the reaction CH3CH2OH* → CH3CHOH* + H* on Mo(110) precovered with 8.9 Cl per nm², 1.12 nm² cell
functional: RPBE//rev-vdW-DF2
remark: the layer rearranges into a higher form than its reference, and a lower one may exist; only an estimate, as no saddle converged; the top lies below the separated reactants or products
transition-state energy relative to the gas-phase reactant: 2.24 eV

Ru(acac)2(CO)2* → Ru(acac)(CO)2* + acac* step on Ru(0001) with 7.5 O per 100 Å² preadsorbed, 1.59 nm² cell, acac: acetylacetonate
functional: optB88-vdW//rev-vdW-DF2
remark: the same calculation in rev-vdW-DF2 missed its lab check on clean surfaces' barriers; any barrier to entering the layer is left out; only an estimate, as no saddle converged
transition-state energy relative to the gas-phase reactant: -1.18 eV